Computed values

* amorphous oxide of In and Ga in the atomic ratio 2:1, O atom (bonded to 2 In and 1 Ga; 3.80 Å from the defect) at interstitial H (charge -1; as a hydroxyl; nearest metals Ga at 2.5 Å, In at 2.6 Å, In at 2.7 Å, Ga at 2.8 Å and In at 3.5 Å): DFT (r2SCAN) (remark: such values missed their lab check; a learned potential made the glass; it may ionize in a larger cell; metals trap two of the electrons, and in HSE06 such forms are almost never as stable as charge +1; the sign means little, as η is near 1) ¹⁷O C_Q -4.73 MHz, electric-field-gradient (EFG) asymmetry η 0.94
* amorphous oxide of In and Ga in the atomic ratio 1:5, O atom (bonded to 3 Ga; 3.23 Å from the defect) at an O vacancy (charge +2; the missing O was bonded to 3 Ga; nearest metals Ga at 2.1 Å, Ga at 2.5 Å, Ga at 2.8 Å, Ga at 3.1 Å and Ga at 3.2 Å): DFT (r2SCAN) (remark: such values missed their lab check; a learned potential made the glass) ¹⁷O C_Q 5.01 MHz, electric-field-gradient (EFG) asymmetry η 0.38